Simulation summary

potassium manganese fluoride (Pnma); r²SCAN+U; nearest neighbours (Mn–F): 2.11 Å; nearest neighbours (K–F): 2.72 Å
Ba2Au6InSi (R-3m); r²SCAN; electrons per atom (filled shells, In 5p): 2.9; band centre from the Fermi level (filled shells, In 5p): -2.98 eV; electrons per atom (filled shells, Si 3p): 3.3; band centre from the Fermi level (filled shells, Si 3p): -4.41 eV
CuMg3Si2 (Pnma); r²SCAN; interband ε2 (0.5 eV): 61; interband ε2 (0.75 eV): 41; interband ε2 (1 eV): 31; interband ε2 (1.25 eV): 24; interband ε2 (1.5 eV): 24; interband ε2 (2 eV): 22
Pd4SnTe5 (C2/m); r²SCAN+rVV10; states at the Fermi level per eV per atom of its element (Pd 4d): 0.24; states at the Fermi level per eV per atom of its element (Sn 5s): 0.18; states at the Fermi level per eV per atom of its element (Sn 5p): 0.25; states at the Fermi level per eV per atom of its element (Te 5s): 0.013; states at the Fermi level per eV per atom of its element (Te 5p): 0.55
BaAg(SeO4)2 (P-1); r²SCAN; mean Bader basin volume (Ag): 15.5 Å³; mean Bader basin volume (Ba): 24.2 Å³; mean Bader basin volume (Se): 8.4 Å³; mean Bader basin volume (O): 15.0 Å³
Ga2H8NaRb (R-3); r²SCAN; r2SCAN gap without the coupling: 5.63 eV
C6F5OTl (P-1); r²SCAN+rVV10; elastic constant (C45): -1.3 GPa; elastic constant (C46): -2.5 GPa; elastic constant (C56): 0.6 GPa
BiFe2ScO6 (R3); r²SCAN+U; elastic constant (C15): -6.5 GPa
Ge2RhSr2 (C2/m); r²SCAN; electrons per atom (filled shells, Rh 4d): 8.5; band centre from the Fermi level (filled shells, Rh 4d): -2.52 eV; electrons per atom (filled shells, Ge 4s): 1.6; band centre from the Fermi level (filled shells, Ge 4s): -8.38 eV; electrons per atom (filled shells, Ge 4p): 3.4; band centre from the Fermi level (filled shells, Ge 4p): -2.19 eV
CrS14Si2Y6 (P1); r²SCAN; mean Bader charge (Y): 2.05 e; mean Bader charge (Cr): 1.20 e; mean Bader charge (Si): 2.72 e; mean Bader charge (S): -1.35 e
HgIrO8P2 (C2/m); r²SCAN; plasma frequency: 1.17 eV; rms Fermi velocity: 1.87 ×10⁵ m/s; resistivity times mean free path: 71.4 ×10⁻¹⁶ Ω m²; lowest plasma frequency: 0.16 eV; highest plasma frequency: 1.74 eV; resistivity times mean free path along best axis: 33.4 ×10⁻¹⁶ Ω m²
La2ScPd3Ge4 (P-4m2); r²SCAN; volume: 20.4 Å³/atom
ClNiO2 (P-1); HSE; theoretical least direct gap: 1.21 eV
TaCrB2 (Amm2); r²SCAN; interband ε2 (3 eV): 16; interband ε2 (5 eV): 13
SbSe3Tl2 (C2/m); r²SCAN+rVV10; formation energy: -0.36 eV/atom
AsFeTi2 (P21/m); r²SCAN; log moment slope with log volume: 2.05; hydrostatic bulk modulus: 128 GPa
SrAg2(CO3)2 (P-3); r²SCAN+rVV10; electrons per atom (filled shells, Ag 4d): 9.9; band centre from the valence band top (filled shells, Ag 4d): -1.74 eV; electrons per atom (filled shells, C 2p): 1.4; band centre from the valence band top (filled shells, C 2p): -6.65 eV; electrons per atom (filled shells, O 2p): 4.8; band centre from the valence band top (filled shells, O 2p): -3.76 eV
Ba3Bi2MnO9 (P-3m1); HSE; theoretical band gap: 0.00 eV
Bi2InLiRb2 (Ibam); r²SCAN+rVV10; formation energy: -0.55 eV/atom
CMg2Sc6 (Fm-3m); r²SCAN; states at the Fermi level: 0.88 per eV per atom
Sc2Os5B4 (Pbam); r²SCAN; states at Fermi level with spin-orbit coupling: 0.16 per eV per atom; cohesive energy with spin-orbit coupling: 7.02 eV/atom
PrIn2Cl5 (Pnma); HSE (remark: 4f levels left out); theoretical band gap: 3.16 eV
F7ScSn (P21); r²SCAN; electron density of states mass: 1.1 m_e; effective density of conduction states at 300 K: 2.9e+19 per cm³; distance to the next conduction band: 0.43 eV; hole mass: 14 m_e; hole density of states mass: 12 m_e; effective density of valence states at 300 K: 1.1e+21 per cm³
FeGa2Ru4Zn (P4/mmm); r²SCAN; mean Bader charge (Fe): 0.59 e; mean Bader charge (Ru): -0.47 e; mean Bader charge (Zn): 0.39 e; mean Bader charge (Ga): 0.46 e